Calculated properties

Task: estimate the r²SCAN+rVV10 result for FePd (001) [P4/mmm]/SrTiO3 (100) [Pm-3m].
Answer: shortest distance across 1.93 Å and interface dipole -0.111 eV

Q: What does r²SCAN+rVV10 give for InN (10-10) [P63mc]/AlP (100) [F-43m]?
A: The work of separation is 2.18 J/m², the shortest distance across is 1.83 Å and the interface dipole is -0.753 eV.

Q: What does r²SCAN+rVV10 with HSE06 band edges give for monolayer ZnPS3 stacked on monolayer In2Se3-oct?
A: The electron barrier from the lower sheet into the upper is 2.03 eV.

Q: What does r²SCAN+rVV10 with HSE06's edges give for Sc3N2 [P-3m1] (partner: GaN(10-10))?
A: The Schottky barrier for electrons against GaN(10−10) by r2SCAN+rVV10 with HSE06's edges is 0.83 eV and the Schottky barrier for holes against GaN(10−10) by r2SCAN+rVV10 with HSE06's edges is 2.42 eV.

Task: estimate the r²SCAN+rVV10 result for polar orthorhombic hafnia-type ZrO2 (100) covered by Ir (111) (remark: this method failed a lab check: a work of adhesion's change between two substrates).
Answer: work of separation 1.68 J/m², work of adhesion (at most twice the metal's surface energy) 1.68 J/m² and contact angle 115 degrees

Task: estimate the r²SCAN+rVV10 result for NaScO2 (0001) [R-3m]/GaN (0001)A [P63mc].
Answer: work of separation 1.59 J/m², shortest distance across 2.11 Å and interface dipole -4.58 eV

Task: estimate the r²SCAN+rVV10 result for Ru2Si (001) [Pnma]/Al (100) [Fm-3m].
Answer: work of separation 3.57 J/m², shortest distance across 2.35 Å and contact potential 0.421 eV

Task: estimate the r²SCAN+rVV10 result for WN (10-10) [P-6m2]/CaSe (100) [Fm-3m].
Answer: shortest distance across 3.18 Å and interface dipole 1.14 eV

Task: estimate the DFT (r2SCAN) result for the (21-30) surface plane of Hf6BSb2 [P-62m].
Answer: surface energy 1.82 J/m2

Task: estimate the DFT (PBEsol) result for PdHf3O8 [P2].
Answer: density 9.09 g/cm³ and energy above competing phases 88 meV/atom

Task: estimate the DFT (r2SCAN) result for Zn2Mn3Cr4SbSe3S5 [P31m] (remark: the magnetic order is undecided).
Answer: largest atomic moment 4.32 μB, magnetisation 1.07 T, size of the spin polarisation at Fermi level 91 % and lead of parallel spins over the best other order 1.4 meV per magnetic atom

Q: What does r²SCAN+rVV10 with HSE06 band edges give for KMgF3 (100) [Pm-3m] on KN3 (112) [I4/mcm]?
A: The valence offset (film less substrate) is -2.88 eV and the conduction offset (film less substrate) is 1.39 eV.

Q: What does r²SCAN+rVV10 with HSE06 band edges give for MgBr2 (0001) [P-3m1] on SiGe (110) [F-43m]?
A: The valence offset (film less substrate) is -2.96 eV and the conduction offset (film less substrate) is 1.49 eV.

Q: What does r²SCAN+rVV10 give for HfC (100) [Fm-3m]/ZnO (10-10) [P63mc]?
A: The shortest distance across is 2.18 Å and the interface dipole is -0.449 eV.

Task: estimate the r²SCAN+rVV10 result for Ti2AlC (0001) [P63/mmc]/HfMo2 (111) [Fd-3m].
Answer: work of separation 5.41 J/m², shortest distance across 2.78 Å and contact potential 0.0422 eV

Task: estimate the DFT (r2SCAN) result for Hf5CuAl3 [P63/mcm].
Answer: computed band gap 0.00 eV